| Compound | Space group | System | Method | Remark | Result |
|---|---|---|---|---|---|
| the gas-phase protolysis MoCp2Cl2 + HI → MoCpCl2I + CpH | - | - | r2SCAN-D4//ωB97X-D3(BJ) | the same calculation in ωB97M-V missed its lab check on activation energies | H(TS) − ΣH(isolated starting reactants) at 298 K for step 1 of 2 on the singlet path 72.3 kJ mol⁻¹ |
| ScAl7N8 | Cm | Pb on Al's site, an ordered alloy, on the 2a site with 4 N neighbours at a mean 1.91 Å, with the pure elements as reservoirs | rev-vdW-DF2 with HSE06 band edges | not converged with the cell's size; not checked against measurements | E_form (EF at midgap) 6.08 eV; q minimizing the formation energy E_f(q) at EF = Eg/2 above the VBM 1 e |
| P21/c HfO2 with Se substituting for 6.25% of the anions | - | σ = 0, Hf32O60Se4 supercell | HSE | not checked against measurements | average high-frequency dielectric constant ε∞ 4.70 |
| gas-phase ion-pair formation e⁻ + Cu(acac)(C2Me2) → Cu(C2Me2)⁺ + acac⁻ + e⁻ | - | C2Me2: 2-butyne, acac: acetylacetonato | ωB97M-V//ωB97X-D3(BJ) | not checked against measurements | reaction threshold energy from thermochemistry at 0 K 7.41 eV |